Within DFT (r2SCAN), TiTaZn4 (space group F-43m) is found to have a quadrupole coupling size (Ta) of 515 MHz, a highest NQR line (Ta) of 110 MHz, a field gradient Vzz (Zn) of 4.08 ×10²¹ V/m², a field gradient's asymmetry (Zn) of 0.00, a quadrupole coupling size (Zn) of 12.0 MHz and a highest NQR line (Zn) of 3.61 MHz.